Calculated properties

formula	space group	case	theory	energy separation between the dopant's acceptor level and the closer band edge [eV]
BiAs3O6	P21, no. 4	Ge(As) center	derived from HSE06, and from the study of a defect (r²SCAN+rVV10, against HSE06's band edges)	1.86
GeS2	I41/acd, no. 142	Ga(Ge) center	derived from HSE06, and from the study of a defect (r²SCAN, against HSE06's band edges, with one trapped carrier's self-interaction removed)	1.13
AlCsTe2	C2/c, no. 15	Be(Al) center	derived from HSE06, and from the study of a defect (r²SCAN+rVV10, against HSE06's band edges, with one trapped carrier's self-interaction removed)	0.93
AlZnNS	Pca21, no. 29	Be(Al) center	derived from HSE06 and from a hydrogen-like model (on r²SCAN's band mass)	0.12
Al3Ga8Ca12Si12AsN36	P1, no. 1	B(Si) center	derived from HSE06, and from the study of a defect (r²SCAN, against HSE06's band edges)	1.39
Ba3Ca4H12Br2	P-6	Na on Ca's site	derived from HSE06, and from the study of a defect (r²SCAN, against HSE06's band edges)	1.96
Al7GaAg4Na4O16	P1, no. 1	Be(Al) center	derived from HSE06, and from the study of a defect (r²SCAN, against HSE06's band edges, with one trapped carrier's self-interaction removed)	1.54
CaGeB2O6	R-3, no. 148	Be(B) center	derived from HSE06, and from the study of a defect (r²SCAN, against HSE06's band edges, with one trapped carrier's self-interaction removed)	2.03
YIn(BO3)2	R-3	Be on B's site	derived from HSE06, and from the study of a defect (r²SCAN, against HSE06's band edges, with one trapped carrier's self-interaction removed)	1.56
K2MgTe2	Ibam	Na on Mg's site	derived from HSE06, and from the study of a defect (r²SCAN, against HSE06's band edges, with one trapped carrier's self-interaction removed)	0.79
Sc2Ge3Br12	Pm, no. 6	Ga(Ge) center	derived from HSE06, and from the study of a defect (r²SCAN+rVV10, against HSE06's band edges)	1.47
Ba3Ca4H12BrCl	P-6	Na on Ca's site	derived from HSE06, and from the study of a defect (r²SCAN, against HSE06's band edges)	2.07